cesium orthophosphate (Cs3PO4) [Cc, No. 9] was studied in DFT-PBE, where its magnetization M equals 0.00 μ_B/atom.
Within DFT-PBE, Tl3CoCl5 (thallium cobalt chloride) [I4/mcm, No. 140] is found to have a magnetization M of 0.00 μ_B/atom.
Within DFT (r2SCAN), Na3V4O8 (sodium vanadium oxide) [Pmm2, No. 25] is found to have a magnetization M of 0.47 μ_B/atom.
Within DFT (r2SCAN), K2W3Mo3Se6 (potassium tungsten molybdenum selenide) [P321, No. 150] is found to have a volume per atom of 24.7 A^3/atom.